Relaxed structures from a DFT study of interstitial C at the metastable form of the coincidence interface of Si-terminated NiSi2(111) with O-terminated α-quartz SiO2(0001)

They can include metastable forms and reference structures, such as a clean host or a free molecule. Learned potentials proposed many of the starting structures, and made any amorphous part.

A slab (Ni37O48Si94, net moment 3.8 μB), relaxed in r2SCAN with the first 33 atoms held:
179
Lattice="9.52 3.2978 0 -7.616 6.5957 0 0 0 39.92" pbc="T T F"
Si -4.725 6.438 15.118
Si 0.007 7.894 15.111
Si -1.216 3.281 15.294
Si 3.422 4.505 15.457
O 3.299 1.285 15.722
O 0.062 6.481 15.89
O -1.65 4.631 16.091
O -0.281 2.346 16.247
O 0.057 9.114 16.187
O -5.008 5.403 16.331
O 2.869 5.795 16.277
O 3.897 3.492 16.68
Si -0.904 5.771 17.042
Si 3.814 1.872 17.183
Si 0.181 2.374 17.831
Si 2.185 5.782 17.799
Si 0.182 8.958 17.827
Si -5.48 5.61 17.904
Si 5.989 5.664 18.043
Ni -1.783 7.681 18.413
Ni 2.107 1.283 18.648
Ni 0.314 4.602 18.624
Ni 4.049 4.513 18.654
Ni 2.094 7.889 18.708
Ni -3.618 4.494 18.822
Ni 7.812 4.509 18.758
Si 5.904 3.304 19.25
Si 0.221 0.179 19.264
Si 2.149 3.438 19.348
Si -1.619 3.474 19.327
Si -3.626 6.698 19.329
Si 3.986 6.716 19.282
Si 0.19 6.78 19.31
O 2.365 9.023 6.497
O -2.16 7.374 6.634
O 0.922 4.12 6.863
O 5.603 5.747 6.886
O 2.717 2.307 7.58
O 7.405 3.977 7.664
O -0.724 0.844 8.047
Si 1.933 9.235 8.04
O 4.072 2.455 8.068
Si 1.76 3.574 8.131
Si -2.754 7.575 8.122
Si 6.477 5.287 8.164
O -3.749 6.404 8.602
O 0.891 8.163 8.633
O -2.022 3.091 8.764
O 2.733 4.646 8.853
O -6.349 6.037 9.069
O 0.668 3.003 9.189
O 5.406 4.818 9.291
O -1.66 7.823 9.289
Si -4.89 6.227 9.722
Si -0.812 3.177 9.826
Si -0.18 8.155 9.831
Si 3.929 4.665 9.937
O -0.832 4.639 10.507
O 7.409 2.966 10.63
O -4.494 4.936 10.625
O 2.663 0.95 10.654
O 3.83 3.347 10.869
O 3.706 5.944 10.9
O 0.283 7.015 10.877
O -1.077 2.08 10.984
Si 3.14 2.119 11.643
Si -0.283 5.693 11.583
Si 7.877 4.063 11.708
Si 4.316 7.216 11.66
O 3.103 8.006 12.359
O 1.821 2.609 12.458
O 0.938 5.095 12.479
O -1.553 6.091 12.498
O 4.264 1.533 12.646
O 9.079 3.497 12.617
O 6.614 4.412 12.676
O 5.367 6.722 12.803
Si 1.166 3.765 13.372
Si -2.432 7.06 13.414
Si 2.333 8.979 13.363
Si 5.895 5.463 13.666
O -0.311 3.441 13.963
O -3.429 6.056 14.234
O 1.32 8.034 14.207
O -6.095 6.473 14.27
O -1.41 7.942 14.333
O 4.643 4.796 14.465
O 2.167 3.958 14.629
O -2.599 2.599 14.844
Si -1.715 7.779 20.764
Si 2.132 1.243 20.897
Si 0.258 4.529 20.886
Si 4.038 4.472 20.884
Si 2.12 7.829 20.936
Si 7.84 4.532 20.962
Si -3.537 4.553 21.003
Ni 0.222 0.141 21.73
Ni 5.939 3.374 21.675
Ni 0.203 6.729 21.712
Ni 4.048 6.697 21.675
Ni -1.639 3.428 21.757
Ni 2.146 3.429 21.765
Ni -3.591 6.743 21.755
Si -5.494 5.618 22.44
Si 2.121 5.635 22.43
Si 5.951 5.595 22.422
Si 0.225 8.915 22.441
Si 0.25 2.326 22.471
Si 4.039 2.324 22.477
Si -1.677 5.639 22.465
Si 0.216 0.132 24.037
Si -1.668 3.427 24.045
Si 2.146 3.421 24.049
Si 5.936 3.403 23.993
Si -3.586 6.732 24.043
Si 0.215 6.718 24.016
Si 4.033 6.72 24.001
Ni 0.24 2.329 24.817
Ni 4.051 2.324 24.832
Ni -5.502 5.622 24.796
Ni -1.684 5.632 24.809
Ni 2.129 5.635 24.778
Ni 5.928 5.603 24.758
Ni 0.216 8.906 24.785
Si -3.587 4.513 25.533
Si 7.839 4.515 25.527
Si 2.144 1.232 25.583
Si 0.226 4.538 25.557
Si 4.023 4.522 25.559
Si -1.677 7.819 25.612
Si 2.116 7.819 25.569
Si 0.241 2.338 27.14
Si -5.488 5.631 27.143
Si -1.688 5.644 27.142
Si 2.12 5.628 27.125
Si 5.923 5.602 27.102
Si 0.217 8.905 27.129
Si 4.057 2.314 27.169
Ni -3.584 4.506 27.83
Ni 7.839 4.509 27.812
Ni 2.152 1.246 27.898
Ni 4.013 4.509 27.873
Ni 0.217 4.558 27.857
Ni 2.111 7.818 27.883
Ni -1.664 7.814 27.954
Si 0.24 0.142 28.639
Si -1.671 3.406 28.6
Si 4.025 6.717 28.646
Si 5.952 3.426 28.7
Si -3.576 6.705 28.717
Si 2.08 3.444 28.753
Si 0.218 6.734 28.778
Si 4.01 4.427 30.19
Si -3.561 4.461 30.189
Si 7.909 4.493 30.176
Si 2.252 1.283 30.33
Si 0.175 4.615 30.25
Si 2.12 7.837 30.257
Si -1.723 7.837 30.469
Ni -1.63 3.363 30.826
Ni 0.306 0.174 30.865
Ni 6.062 3.51 30.946
Ni 4.037 6.727 30.887
Ni -3.567 6.534 30.977
Ni 1.948 3.57 31.07
Ni 0.223 6.773 31.085
Ni 4.019 2.334 31.333
Si 5.998 5.678 31.687
Si -1.688 5.525 31.835
Si 0.31 9.007 31.848
Si -5.495 5.647 31.873
Si 2.088 5.806 31.993
Si 0.188 2.298 32.089
Ni 4.034 4.622 32.427
Si 2.774 2.77 33.102
Si -1.781 3.454 33.194
Si -7.391 6.649 33.247
Si 3.777 6.919 33.31
Si 5.653 5.606 34.101

A slab (CNi37O48Si94, net moment 3.7 μB), relaxed in r2SCAN with the first 33 atoms held:
180
Lattice="9.52 3.2978 0 -7.616 6.5957 0 0 0 39.92" pbc="T T F"
Si -4.725 6.438 15.118
Si 0.007 7.894 15.111
Si -1.216 3.281 15.294
Si 3.422 4.505 15.457
O 3.299 1.285 15.722
O 0.062 6.481 15.89
O -1.65 4.631 16.091
O -0.281 2.346 16.247
O 0.057 9.114 16.187
O -5.008 5.403 16.331
O 2.869 5.795 16.277
O 3.897 3.492 16.68
Si -0.904 5.771 17.042
Si 3.814 1.872 17.183
Si 0.181 2.374 17.831
Si 2.185 5.782 17.799
Si 0.182 8.958 17.827
Si -5.48 5.61 17.904
Si 5.989 5.664 18.043
Ni -1.783 7.681 18.413
Ni 2.107 1.283 18.648
Ni 0.314 4.602 18.624
Ni 4.049 4.513 18.654
Ni 2.094 7.889 18.708
Ni -3.618 4.494 18.822
Ni 7.812 4.509 18.758
Si 5.904 3.304 19.25
Si 0.221 0.179 19.264
Si 2.149 3.438 19.348
Si -1.619 3.474 19.327
Si -3.626 6.698 19.329
Si 3.986 6.716 19.282
Si 0.19 6.78 19.31
O 2.368 9.023 6.499
O -2.162 7.376 6.634
O 0.919 4.122 6.867
O 5.605 5.747 6.885
O 2.718 2.31 7.579
O 7.405 3.977 7.665
O -0.724 0.844 8.048
Si 1.934 9.235 8.041
O 4.071 2.456 8.071
Si 1.76 3.574 8.132
Si -2.755 7.575 8.123
Si 6.478 5.287 8.164
O -3.749 6.404 8.602
O 0.891 8.163 8.634
O -2.022 3.091 8.764
O 2.733 4.647 8.854
O -6.349 6.037 9.072
O 0.669 3.002 9.191
O 5.406 4.819 9.291
O -1.66 7.823 9.289
Si -4.889 6.228 9.723
Si -0.811 3.176 9.827
Si -0.18 8.155 9.831
Si 3.929 4.667 9.937
O -0.831 4.638 10.507
O 7.408 2.966 10.631
O -4.493 4.937 10.627
O 2.664 0.952 10.654
O 3.831 3.349 10.871
O 3.707 5.946 10.899
O 0.283 7.016 10.877
O -1.077 2.081 10.985
Si 3.141 2.12 11.643
Si -0.283 5.693 11.583
Si 7.877 4.062 11.708
Si 4.318 7.217 11.661
O 3.104 8.005 12.361
O 1.822 2.61 12.458
O 0.937 5.095 12.48
O -1.553 6.092 12.497
O 4.264 1.533 12.647
O 9.08 3.496 12.616
O 6.615 4.411 12.677
O 5.369 6.722 12.803
Si 1.166 3.765 13.372
Si -2.433 7.06 13.414
Si 2.333 8.979 13.363
Si 5.896 5.463 13.666
O -0.311 3.441 13.963
O -3.429 6.056 14.234
O 1.32 8.035 14.207
O -6.096 6.474 14.271
O -1.41 7.941 14.333
O 4.643 4.797 14.465
O 2.167 3.958 14.629
O -2.6 2.599 14.845
Si -1.712 7.781 20.762
Si 2.132 1.24 20.896
Si 0.255 4.534 20.888
Si 4.038 4.471 20.884
Si 2.122 7.824 20.937
Si -3.538 4.546 21.003
Si 7.844 4.526 20.963
Ni 0.228 0.131 21.729
Ni 5.94 3.374 21.674
Ni -3.588 6.74 21.739
Ni 0.2 6.734 21.719
Ni 4.049 6.691 21.681
Ni -1.638 3.424 21.755
Ni 2.141 3.429 21.752
Si -5.484 5.613 22.438
Si 2.118 5.632 22.428
Si 5.955 5.592 22.426
Si 0.226 8.92 22.45
Si 0.252 2.319 22.462
Si 4.035 2.321 22.457
Si -1.68 5.636 22.462
Si 0.23 0.125 24.037
Si -1.664 3.425 24.043
Si 2.139 3.425 24.036
Si 5.934 3.408 23.994
Si -3.578 6.731 24.028
Si 0.213 6.733 24.025
Si 4.037 6.715 24.008
Ni 0.247 2.317 24.798
Ni 4.035 2.322 24.797
Ni -5.471 5.618 24.794
Ni -1.685 5.632 24.802
Ni 2.121 5.636 24.774
Ni 5.938 5.605 24.767
Ni 0.218 8.931 24.802
Si 0.219 4.52 25.542
Si 4.023 4.516 25.539
Si 2.131 7.831 25.542
Si 2.142 1.223 25.59
Si -3.572 4.505 25.567
Si 7.853 4.536 25.566
Si -1.689 7.829 25.582
Si 0.245 2.322 27.127
Si 4.022 2.304 27.136
Si -5.455 5.622 27.144
Si -1.698 5.645 27.13
Si 2.118 5.625 27.111
Si 5.932 5.598 27.111
Si 0.23 8.947 27.138
Ni 0.204 4.524 27.832
Ni 3.997 4.488 27.838
Ni 2.147 7.836 27.835
Ni 2.136 1.219 27.919
Ni -3.552 4.485 27.894
Ni 7.862 4.556 27.879
Ni -1.692 7.845 27.904
Si 0.228 6.744 28.581
Si 4.027 6.691 28.626
Si 0.24 0.135 28.715
Si 5.954 3.458 28.687
Si -3.585 6.703 28.722
Si -1.651 3.426 28.772
Si 2.07 3.413 28.758
Si 3.993 4.385 30.147
Si 0.167 4.637 30.162
Si 7.918 4.58 30.242
Si 2.159 7.859 30.191
Si -3.565 4.453 30.278
Si -1.796 7.947 30.326
Si 2.197 1.276 30.404
Ni 4.021 6.672 30.844
Ni 0.211 6.845 30.787
Ni 6.037 3.595 30.946
Ni 1.925 3.608 31.045
Ni -3.59 6.567 30.974
Ni -7.348 6.686 31.001
Ni -1.586 3.476 31.145
Ni 3.993 2.359 31.368
Si -1.627 5.787 31.724
Si 0.187 8.96 31.722
Si -5.493 5.521 31.81
Si 2.011 5.823 31.841
Si 5.932 5.709 31.907
Si -0.124 1.771 32.38
Ni 3.941 4.706 32.36
C 1.097 3.044 32.93
Si 2.882 2.91 33.208
Si -0.282 4.261 33.215
Si 0.155 6.674 33.237
Si 3.851 6.843 33.303
Si -1.945 2.669 33.572

A slab (Ni37O48Si94, net moment 3.8 μB), relaxed in r2SCAN with the first 33 atoms held:
179
Lattice="9.52 3.2978 0 -7.616 6.5957 0 0 0 39.92" pbc="T T F"
Si -4.725 6.438 15.118
Si 0.007 7.894 15.111
Si -1.216 3.281 15.294
Si 3.422 4.505 15.457
O 3.299 1.285 15.722
O 0.062 6.481 15.89
O -1.65 4.631 16.091
O -0.281 2.346 16.247
O 0.057 9.114 16.187
O -5.008 5.403 16.331
O 2.869 5.795 16.277
O 3.897 3.492 16.68
Si -0.904 5.771 17.042
Si 3.814 1.872 17.183
Si 0.181 2.374 17.831
Si 2.185 5.782 17.799
Si 0.182 8.958 17.827
Si -5.48 5.61 17.904
Si 5.989 5.664 18.043
Ni -1.783 7.681 18.413
Ni 2.107 1.283 18.648
Ni 0.314 4.602 18.624
Ni 4.049 4.513 18.654
Ni 2.094 7.889 18.708
Ni -3.618 4.494 18.822
Ni 7.812 4.509 18.758
Si 5.904 3.304 19.25
Si 0.221 0.179 19.264
Si 2.149 3.438 19.348
Si -1.619 3.474 19.327
Si -3.626 6.698 19.329
Si 3.986 6.716 19.282
Si 0.19 6.78 19.31
O 2.368 9.024 6.499
O -2.161 7.374 6.634
O 0.92 4.121 6.866
O 5.604 5.748 6.886
O 2.718 2.309 7.579
O 7.405 3.977 7.664
O -0.723 0.845 8.047
Si 1.933 9.235 8.041
O 4.072 2.456 8.07
Si 1.76 3.574 8.132
Si -2.755 7.575 8.123
Si 6.478 5.287 8.164
O -3.75 6.404 8.602
O 0.891 8.163 8.633
O -2.022 3.091 8.764
O 2.733 4.647 8.854
O -6.349 6.037 9.072
O 0.67 3.002 9.191
O 5.407 4.819 9.291
O -1.66 7.823 9.289
Si -4.89 6.228 9.723
Si -0.811 3.177 9.827
Si -0.181 8.155 9.831
Si 3.93 4.666 9.937
O -0.831 4.639 10.508
O 7.408 2.967 10.63
O -4.493 4.937 10.627
O 2.663 0.952 10.654
O 3.831 3.349 10.87
O 3.707 5.946 10.899
O 0.284 7.016 10.877
O -1.076 2.08 10.984
Si 3.14 2.12 11.643
Si -0.283 5.693 11.583
Si 7.877 4.062 11.708
Si 4.318 7.216 11.661
O 3.104 8.004 12.361
O 1.821 2.61 12.458
O 0.937 5.096 12.48
O -1.553 6.092 12.497
O 4.264 1.533 12.647
O 9.08 3.496 12.616
O 6.615 4.411 12.677
O 5.369 6.722 12.803
Si 1.166 3.765 13.372
Si -2.433 7.06 13.414
Si 2.333 8.978 13.363
Si 5.896 5.462 13.666
O -0.311 3.441 13.963
O -3.429 6.056 14.233
O 1.32 8.034 14.207
O -6.095 6.474 14.27
O -1.41 7.941 14.333
O 4.643 4.797 14.465
O 2.167 3.958 14.63
O -2.6 2.599 14.845
Si -1.712 7.782 20.762
Si 2.132 1.239 20.894
Si 0.255 4.532 20.888
Si 4.037 4.472 20.885
Si 2.122 7.824 20.937
Si -3.537 4.548 21.003
Si 7.842 4.526 20.963
Ni 0.227 0.131 21.727
Ni 5.938 3.374 21.676
Ni -3.588 6.742 21.739
Ni 0.199 6.734 21.717
Ni 4.05 6.693 21.684
Ni -1.638 3.424 21.759
Ni 2.141 3.427 21.751
Si -5.485 5.618 22.439
Si 2.117 5.63 22.422
Si 5.954 5.591 22.428
Si 0.226 8.921 22.446
Si 0.251 2.317 22.464
Si 4.034 2.321 22.461
Si -1.681 5.637 22.461
Si 0.229 0.126 24.035
Si -1.664 3.423 24.048
Si 2.138 3.422 24.035
Si 5.931 3.406 23.995
Si -3.577 6.733 24.028
Si 0.213 6.732 24.022
Si 4.04 6.719 24.011
Ni 0.246 2.313 24.803
Ni 4.032 2.321 24.804
Ni -5.471 5.628 24.795
Ni -1.686 5.633 24.802
Ni 2.122 5.634 24.761
Ni 5.939 5.6 24.771
Ni 0.216 8.929 24.794
Si 0.221 4.519 25.53
Si 4.021 4.514 25.541
Si 2.133 7.829 25.529
Si 2.142 1.228 25.603
Si -3.576 4.504 25.563
Si 7.853 4.531 25.574
Si -1.687 7.831 25.582
Si 0.242 2.321 27.138
Si 4.027 2.306 27.146
Si -5.451 5.64 27.148
Si -1.697 5.64 27.131
Si 2.125 5.621 27.098
Si 5.936 5.59 27.121
Si 0.234 8.944 27.133
Ni 0.207 4.526 27.807
Ni 3.997 4.487 27.838
Ni 2.161 7.836 27.81
Ni 2.134 1.237 27.946
Ni -3.557 4.484 27.88
Ni 7.867 4.542 27.891
Ni -1.681 7.846 27.9
Si 4.028 6.686 28.629
Si 0.247 6.753 28.561
Si 0.24 0.12 28.72
Si 5.958 3.465 28.713
Si -3.571 6.694 28.717
Si -1.658 3.421 28.759
Si 2.068 3.439 28.794
Si 0.145 4.652 30.119
Si 4.002 4.406 30.167
Si 2.168 7.848 30.178
Si -3.608 4.434 30.284
Si 7.961 4.575 30.314
Si -1.76 7.943 30.32
Si 2.183 1.298 30.386
Ni 3.983 6.608 30.841
Ni 0.237 6.842 30.755
Ni 6.049 3.595 30.971
Ni -3.608 6.569 30.972
Ni -7.294 6.664 31.002
Ni -1.65 3.515 31.087
Ni 1.807 3.596 31.142
Ni 3.997 2.365 31.245
Si 0.222 8.948 31.731
Si -5.467 5.452 31.823
Si -1.631 5.822 31.753
Si 5.992 5.679 32.035
Si 1.998 5.83 32.002
Ni 3.821 4.593 32.413
Si 0.551 1.758 32.466
Si -0.004 4.197 32.722
Si 2.808 2.555 33.064
Si 0.111 6.737 33.209
Si 4.129 6.775 33.29
Si -1.446 2.574 33.495

A slab (Ni37O48Si94, net moment 3.8 μB), relaxed in r2SCAN with the first 33 atoms held:
179
Lattice="9.52 3.2978 0 -7.616 6.5957 0 0 0 39.92" pbc="T T F"
Si -4.725 6.438 15.118
Si 0.007 7.894 15.111
Si -1.216 3.281 15.294
Si 3.422 4.505 15.457
O 3.299 1.285 15.722
O 0.062 6.481 15.89
O -1.65 4.631 16.091
O -0.281 2.346 16.247
O 0.057 9.114 16.187
O -5.008 5.403 16.331
O 2.869 5.795 16.277
O 3.897 3.492 16.68
Si -0.904 5.771 17.042
Si 3.814 1.872 17.183
Si 0.181 2.374 17.831
Si 2.185 5.782 17.799
Si 0.182 8.958 17.827
Si -5.48 5.61 17.904
Si 5.989 5.664 18.043
Ni -1.783 7.681 18.413
Ni 2.107 1.283 18.648
Ni 0.314 4.602 18.624
Ni 4.049 4.513 18.654
Ni 2.094 7.889 18.708
Ni -3.618 4.494 18.822
Ni 7.812 4.509 18.758
Si 5.904 3.304 19.25
Si 0.221 0.179 19.264
Si 2.149 3.438 19.348
Si -1.619 3.474 19.327
Si -3.626 6.698 19.329
Si 3.986 6.716 19.282
Si 0.19 6.78 19.31
O 2.367 9.023 6.498
O -2.162 7.371 6.634
O 0.921 4.12 6.864
O 5.605 5.744 6.884
O 2.719 2.31 7.578
O 7.404 3.975 7.667
O -0.724 0.844 8.047
Si 1.933 9.235 8.041
O 4.072 2.456 8.072
Si 1.761 3.574 8.131
Si -2.755 7.574 8.123
Si 6.477 5.286 8.164
O -3.749 6.403 8.602
O 0.891 8.162 8.634
O -2.021 3.09 8.762
O 2.733 4.647 8.853
O -6.349 6.037 9.071
O 0.669 3.004 9.189
O 5.406 4.821 9.293
O -1.66 7.824 9.289
Si -4.89 6.228 9.723
Si -0.811 3.177 9.826
Si -0.181 8.155 9.831
Si 3.929 4.667 9.938
O -0.833 4.638 10.507
O 7.409 2.966 10.631
O -4.494 4.937 10.627
O 2.664 0.952 10.653
O 3.829 3.349 10.87
O 3.704 5.947 10.899
O 0.283 7.015 10.877
O -1.077 2.08 10.983
Si 3.141 2.119 11.643
Si -0.283 5.692 11.583
Si 7.877 4.063 11.708
Si 4.316 7.217 11.66
O 3.103 8.006 12.36
O 1.822 2.608 12.459
O 0.937 5.093 12.478
O -1.552 6.091 12.498
O 4.265 1.533 12.645
O 9.08 3.498 12.617
O 6.615 4.412 12.676
O 5.367 6.721 12.803
Si 1.166 3.764 13.372
Si -2.432 7.06 13.414
Si 2.333 8.979 13.363
Si 5.895 5.463 13.666
O -0.311 3.441 13.963
O -3.429 6.056 14.233
O 1.319 8.035 14.207
O -6.096 6.474 14.271
O -1.41 7.941 14.333
O 4.644 4.796 14.466
O 2.167 3.958 14.629
O -2.6 2.599 14.844
Si -1.713 7.782 20.761
Si 2.131 1.244 20.897
Si 0.26 4.536 20.887
Si 4.039 4.471 20.884
Si 2.123 7.83 20.937
Si -3.538 4.549 21.003
Si 7.847 4.529 20.964
Ni 0.229 0.137 21.74
Ni -1.633 3.429 21.749
Ni 5.943 3.375 21.675
Ni -3.591 6.742 21.743
Ni 0.201 6.738 21.717
Ni 4.048 6.69 21.679
Ni 2.145 3.431 21.762
Si -5.486 5.612 22.44
Si 2.116 5.637 22.434
Si 5.959 5.596 22.418
Si 0.252 2.326 22.473
Si 4.04 2.322 22.464
Si -1.678 5.64 22.46
Si 0.228 8.921 22.454
Si 0.228 0.13 24.047
Si -1.658 3.431 24.038
Si 2.143 3.428 24.046
Si 5.938 3.407 23.993
Si -3.583 6.73 24.032
Si 0.209 6.736 24.021
Si 4.035 6.713 24.004
Ni 0.247 2.33 24.818
Ni 4.046 2.32 24.813
Ni -5.479 5.606 24.795
Ni -1.689 5.635 24.799
Ni 2.113 5.644 24.785
Ni 5.948 5.609 24.751
Ni 0.217 8.928 24.808
Si 4.03 4.528 25.508
Si 2.145 1.216 25.576
Si -3.572 4.505 25.566
Si 0.211 4.536 25.561
Si 7.852 4.534 25.565
Si -1.679 7.821 25.598
Si 2.124 7.834 25.569
Si 0.248 2.335 27.145
Si 4.048 2.3 27.148
Si -5.456 5.612 27.149
Si -1.693 5.645 27.134
Si 2.111 5.642 27.124
Si 5.946 5.602 27.097
Si 0.228 8.931 27.149
Ni 4.018 4.505 27.783
Ni 2.153 1.211 27.891
Ni -3.548 4.483 27.884
Ni 7.867 4.544 27.874
Ni 0.192 4.557 27.865
Ni -1.674 7.822 27.93
Ni 2.135 7.846 27.875
Si 2.1 3.433 28.632
Si 4.03 6.692 28.624
Si 0.253 0.142 28.716
Si 5.942 3.444 28.655
Si -3.57 6.682 28.726
Si 0.233 6.764 28.704
Si -1.659 3.418 28.76
Si 4.024 4.414 30.114
Si 7.928 4.519 30.239
Si 0.177 4.658 30.228
Si 2.257 1.265 30.315
Si -3.539 4.406 30.299
Si 2.157 7.849 30.263
Si -1.751 7.877 30.417
Ni 4.039 6.633 30.831
Ni 6.015 3.545 30.885
Ni 1.986 3.562 30.861
Ni 0.35 0.147 30.987
Ni -3.589 6.522 30.98
Ni 0.223 6.848 30.97
Ni -1.568 3.386 31.1
Ni 4.007 2.326 31.329
Si -5.472 5.485 31.835
Si -1.665 5.682 31.82
Si 0.221 9.03 31.788
Si 0.352 2.275 31.966
Si 5.891 5.596 31.958
Si 1.949 5.76 31.975
Ni 3.793 4.597 32.345
Si 2.613 2.774 33.025
Si -0.547 4.276 33.341
Si 3.966 6.767 33.268
Si -1.741 2.308 33.404
Si 9.232 3.54 33.41
